amorphous In-Zn oxide (In:Zn = 1:1), mean spectrum of 8 random O atoms, defect-free, quenched sample 1, 1 eV broadening, energy scale calibrated to ZnO's measured peak | r2SCAN with half a core hole (remark: not checked against measurements; a learned potential made the glass) | O K-edge XANES peak height (absolute cross section, peak 1 of 2): 0.85 Mb | O K-edge XAS peak cross-section (peak 2 of 2): 0.89 Mb
non-crystalline In–Ga–Zn oxide with [In]:[Ga]:[Zn] = 1:1:4, O atom (bonded to 2 In and 1 Zn; 2.84 Å from the defect) at an O vacancy holding two H (charge +2; as one H on metal and a hydroxyl; the missing O was bonded to 1 In and 3 Zn; nearest metals Zn at 1.9 Å, Zn at 2.0 Å, Zn at 2.4 Å, In at 2.6 Å and Ga at 3.1 Å) | DFT (r2SCAN) (remark: not checked against measurements; a learned potential made the glass; without the cell's charged background, about 0.2 eV higher per unit of positive charge; with the core hole its sign may differ) | O 1s binding energy shift in the initial-state approximation, relative to the O mean in the pristine film: 0.19 eV | initial-state O 1s core-level binding energy shift relative to the same atom in the defect-free structure: 0.15 eV
removal of one hydrogen atom from an isolated GeH2F2 molecule to leave GeHF2 | r2SCAN-D4//ωB97X-D3(BJ) (remark: not checked against measurements) | bond dissociation energy at 0 K: 3.39 eV
first transition state in the aqueous cleavage of the Ge-Ge bond of Ge(GeH3)(OH)2-GeH3 (a cluster model of germanium) by water (helped by ethylenediamine), 3 further explicit waters, etchant at 1 mol/L, associative path; at this point: Ge-O forms and H transfer | B3LYP-D4/C-PCM | length of the Ge–Ge bond to the leaving group: 2.444 Å | abs(ν_imag): 869 cm-1 | internuclear distance of the nascent Ge–O bond: 2.203 Å | entering group–reaction centre–leaving group angle: 87 degrees